{"formula": "monoclinic zirconia", "case": "Vac_O-La_Zr associate, charge -1, on the O site with 3 Zr at 2.05 to 2.16 Å, atom: Zr with 6 O at 2.05 to 2.31 Å, 2.2 Å from the defect", "xc": "r2SCAN ΔSCF", "remark": "such values missed their lab check, which had only other elements", "initial-state component of the zirconium 3d XPS chemical shift, referenced to the defect-free host [eV]": -0.86}